First-principles data

clean GaAs(110) surface, reaction PH3(g) → PH2* + H* (dissociative adsorption; PH2 goes to the Ga atom and H to the As atom) at two top atoms that face each other across a trough (bare Ga and bare As), 1.35 nm² supercell by r2SCAN+rVV10 => qB(reacting Ga, TS) 0.75 e, qB(reacting As, TS) -0.55 e, qB(reacting P, TS) 0.77 e, qB(reacting H, TS) 0.02 e